Calculations on ordered Sc0.8Al0.2N in C2/m, monoclinic with DFT-PBEsol yield a lattice constant a of 10.30 Å, a lattice constant b of 3.111 Å and a lattice constant c of 7.618 Å.
Calculations on a (001) slab of Ti2FeS4 in C2/m, monoclinic (5.1 Å film) with SevenNet-0 (machine-learned potential) yield a surface energy of 1.33 J/m².
Calculations on orthorhombic Mo2C with DFT (LDA) yield a density of states within about 0.4 eV of the Fermi level of 0.569 states/eV per atom.
Calculations on a neutral Li interstitial in SnTi2O6 in C2 (36-atom cell) with r2SCAN+D3(BJ)-ATM yield a calculated widest gap near the Fermi level of 3.100 eV and a calculated gap between filled and empty levels of 0.647 eV.
With LAK, we obtain for ordered Ta0.5Nb0.5S2 in P63/mmc, hexagonal (remark: doubtful: it includes the strain energy of another functional's geometry) a formation energy of -1.12 eV per atom.
Calculations on a (001) slab of Zn2Sc in I41/amd, tetragonal (11.8 Å film) with DFT (LDA) yield a work function of 3.62 eV.
Calculations on the (001) surface of Ruddlesden-Popper Ba2PbO4 in I4/mmm (19.9 Å film) with optB88-vdW (remark: doubtful: it includes the strain energy of another functional's geometry) yield a surface energy of 0.83 J/m².
Calculations on a (010) slab of SnIn3 in Cm, monoclinic (8.3 Å film) with DFT-PBEsol yield a work function of 4.17 eV.